DFT results

We ran PBE0-D3(BJ)//ωB97X-D3(BJ) on the gas-phase ion-pair formation e⁻ + BH(NHMe)2 → BH(NHMe)⁻ + NHMe⁺ (rearranged) + e⁻ (remark: not checked against measurements) and found that its thermochemical onset at 0 K is 11.34 eV.
When the gas-phase dissociative ionization e⁻ + ZnH(iPr) → Zn(iPr) + H⁺ + 2 e⁻ is calculated with ωB97M-V//ωB97X-D3(BJ) (remark: not checked against measurements), the thermochemical onset at 0 K is 16.73 eV.
We ran B2GP-PLYP-D3(BJ)//ωB97X-D3(BJ) on the polar dissociation of an isolated AlHFCl molecule to AlFCl⁺ and H⁻ by electron impact (remark: not checked against measurements) and found that its thermochemical onset at 0 K is 11.20 eV.
We ran B2GP-PLYP-D3(BJ)//ωB97X-D3(BJ) on the gas-phase electron-impact dissociative ionization GeH₂(OH₂) + e⁻ → H₂O⁺ + GeH₂ + 2e⁻ (remark: not checked against measurements) and found that its thermochemical onset at 0 K is 12.96 eV.
When the reaction WBr₄(g) + e⁻ → WBr₃(g) + Br⁻(g) is calculated with ωB97M-V//ωB97X-D3(BJ) (remark: not checked against measurements), the thermochemical onset at 0 K is -0.09 eV.
We ran ωB97M-V//ωB97X-D3(BJ) on the reaction InF₃(C₂H₄)(g) + e⁻ → InF₂(C₂H₄)⁻(g, weakly bound fragment complex) + F(g) (remark: not checked against measurements) and found that its thermochemical onset at 0 K is 1.70 eV.
We ran B2GP-PLYP-D3(BJ)//ωB97X-D3(BJ) on the gas-phase ion-pair formation e⁻ + PH(tBu) → PH⁻ + tBu⁺ + e⁻ (remark: not checked against measurements) and found that its thermochemical onset at 0 K is 8.34 eV.
We ran ωB97M-V//ωB97X-D3(BJ) on the gas-phase dissociative ionization e⁻ + HfF2(NMe2) → HfF(NMe2) + F⁺ + 2 e⁻ (remark: not checked against measurements) and found that its thermochemical onset at 0 K is 24.11 eV.
When the gas-phase dissociative electron attachment e⁻ + GeF4(NMe3) → GeF3(NMe3) + F⁻ is calculated with r2SCAN-D4//ωB97X-D3(BJ) (remark: not checked against measurements), the thermochemical onset at 0 K is 1.89 eV.
We ran PBE0-D3(BJ)//ωB97X-D3(BJ) on the gas-phase dissociative ionization e⁻ + LaCl3(SMe2) → LaCl2(SMe2)⁺ + Cl + 2 e⁻ (remark: not checked against measurements) and found that its thermochemical onset at 0 K is 10.56 eV.
We ran PBE0-D3(BJ)//ωB97X-D3(BJ) on the gas-phase dissociative ionization e⁻ + ZnH(NHtBu) → Zn(NHtBu)⁺ + H + 2 e⁻ (remark: not checked against measurements) and found that its thermochemical onset at 0 K is 10.67 eV.
When NO(g) + e⁻ → N(g) + O⁻(g) is calculated with ωB97M-V//ωB97X-D3(BJ) (remark: not checked against measurements), the thermochemical onset at 0 K is 5.09 eV.